TiTaCo₃Al₃ in No. 25, at 4.5 GPa | PBEsol | DOS within ~0.2 eV of EF: 0.899 states/eV per atom
ordered Ga₀.₆Al₀.₄P in No. 8, uniaxial [100] strain of -2% | LDA | maximum distance from P to its first-shell neighbors: 2.346 Å | average lateral strain: 0.444 %